DFT results

C$_2$HfTa [P4/mmm, no. 123] was studied in revPBE, where its density of states N(E) averaged over approximately E$_F$ ± 0.2 eV equals 0.271 states/eV per atom and its average Fermi velocity equals 7.931 10⁵ m/s.